When a single Sb adatom at a close-packed step of Cu(100) is calculated with r2SCAN+rVV10 (remark: not checked against measurements), the adatom adsorption energy at the lower step edge, referenced to the isolated atom (negative if bound) is -4.225 eV.
When an isolated Sb adatom at a close-packed step edge of Rh(100) is calculated with PBEsol (remark: not checked against measurements), the adatom adsorption energy at the lower step edge, referenced to the isolated atom (negative if bound) is -6.012 eV.
When a single Pd adatom at an A step (with a square microfacet) of Ir(111) is calculated with RPBE (remark: the same calculation in r2SCAN+rVV10 missed its lab check on metal adatoms), the adatom adsorption energy at the lower step edge, referenced to the isolated atom (negative if bound) is -3.711 eV.
We ran RPBE on the Al monomer at an A step (square microfacet) on Pd(111) (remark: the same calculation in r2SCAN+rVV10 missed its lab check on metal adatoms; the adatom is metastable, as it's lower once it enters or rearranges the surface; the slab's magnetism may be an artefact) and found that its adatom adsorption energy at the lower step edge, referenced to the isolated atom (negative if bound) is -5.171 eV.
When an isolated Co adatom at the B-type step (triangular microfacet) on Zr(0001) is calculated with PBEsol (remark: the same calculation in r2SCAN+rVV10 missed its lab check on metal adatoms; functionals disagree on its spin), the adatom adsorption energy at the lower step edge, referenced to the isolated atom (negative if bound) is -6.001 eV.
We ran RPBE on the Ti monomer at an A step (square microfacet) on Os(0001) (remark: the same calculation in r2SCAN+rVV10 missed its lab check on metal adatoms) and found that its adatom adsorption energy at the lower step edge, referenced to the isolated atom (negative if bound) is -6.645 eV.
When an isolated Mn adatom at a close-packed step edge of Ta(110) is calculated with RPBE (remark: the same calculation in r2SCAN+rVV10 missed its lab check on metal adatoms; functionals disagree on its spin), the adatom adsorption energy at the lower step edge, referenced to the isolated atom (negative if bound) is -3.422 eV.
When an isolated Ni adatom at a close-packed step edge of Au(100) is calculated with RPBE (remark: the same calculation in r2SCAN+rVV10 missed its lab check on metal adatoms), the adatom adsorption energy at the lower step edge, referenced to the isolated atom (negative if bound) is -3.109 eV.